Simulation summary

[CHGNet 0.3.0 (machine-learned potential)] Al₉Ag₂Cu₄ [C2/m, #12], +0.75% [010] uniaxial strain: mean atomic volume = 15.2 A^3/atom
[r²SCAN] Ta2VWN4 [P3m1], -1.2% biaxial strain in the (0001) plane: mean atomic volume = 9.9 A^3/atom